zinc-blende Si0.5Ge0.5, nitrogen incorporated on the silicon sublattice, ordered alloy, total magnetic moment 0 μB for q = +1 and 1 μB for q = 0
functional: DFT (r2SCAN)
remark: from an extrapolated curve; such barriers missed their lab check, and real ones can be far lower
classical capture barrier from the configuration-coordinate curves (electron capture at charge +1): 1.84 eV

gaseous Zr(NEtMe)2, name: bis(ethylmethylamido)zirconium
functional: ωB97M-V//ωB97X-D3(BJ)
remark: not checked against measurements
anion vertical detachment energy: 0.49 eV

antiparallel bilayer of InSe in AbbA BaaB stacking, stacking notation starts at the bottom, capitals mark anions
functional: r2SCAN+rVV10
interlayer spacing between the facing atomic planes: 3.165 Å
interlayer shear mode of rigid layers: 12.1 cm-1
interlayer breathing mode of rigid layers: 23.5 cm-1

theta-aluminum(III) oxide (space group C2/m), vacancy on the oxygen sublattice, charge +1, spin 1/2, on the O site with 3 Al at a mean 1.83 Å, about Cs symmetry, nucleus: O with 3 Al at 1.76 to 1.89 Å, 3.45 Å from the atom with the most spin, mean of 2 alike
functional: DD-PBE0 on HSE06 geometries
remark: this charge is never the stable one
isotropic ¹⁷O hyperfine coupling a: -10.1 MHz
axial ¹⁷O hyperfine coupling b (A∥ = a + 2b): -2.12 MHz
quadrupole coupling eQVzz/h of ¹⁷O: 3.49 MHz
net spin on the atom (in its Voronoi cell): 0.017 electrons

unsupported (001) nanosheet comprising 5 cationic layers of orthorhombic Pca21-ZrO2, bulk polarization along c, pristine surfaces, named by the polarization of the unrelaxed slab
functional: r2SCAN+rVV10
remark: this method missed its lab check; the film left that phase as it relaxed, and what it became depends on the search
change from the bulk in the spacing between cation layers 1 and 2 (counted from the polarization's positive face): 4.9 %
change from the bulk in the spacing between cation layers 2 and 3 (counted from the polarization's positive face): 4.7 %
change from the bulk in the spacing between cation layers 3 and 4 (counted from the polarization's positive face): 4.7 %
change from the bulk in the spacing between cation layers 4 and 5 (counted from the polarization's positive face): 0.9 %

single gas-phase pair of neutral V and Cu atoms, spin treatment: unrestricted, state: lowest found
functional: scalar-relativistic r2SCAN
expectation value of S² (1.1 Å apart): 6.02
expectation value of S² (1.2 Å apart): 6.02
expectation value of S² (1.3 Å apart): 6.02
expectation value of S² (1.4 Å apart): 6.03
expectation value of S² (1.5 Å apart): 6.04
expectation value of S² (1.6 Å apart): 6.06

Si-doped polar orthorhombic (Pca2_1) ZrO2 with Si on 6.25% of cation sites, the dopants filling adjacent cation planes normal to the polar phase's c axis in turn, stress-free conditions, Zr30Si2O64 computational cell, 32 formula units reversing polarization by the lowest-barrier unconstrained path located
functional: r2SCAN+rVV10
volume per cation site (at the transition state): 33.87 Å³
calculated band gap (at the transition state): 4.2 eV

WF6 adsorbed on bare NiSi(010), in the setting Pnma, whose b is the shortest axis, coverage 0.89 per nm², intact
functional: vdW-DF2
remark: partly dissociated, with a bond stretched by over 18%; the thin slab distorts; the surface is metastable, as it has a lower form; at best metastable, as a reacted form is lower in r2SCAN+rVV10
shortest bond from adsorbate F to surface Si: 1.81 Å